First-principles data

| Compound | Case | Theory | Ionization potential (IP) [eV] |
|---|---|---|---|
| boron nitride | 2D slab | HSE06@PBE | 6.62 |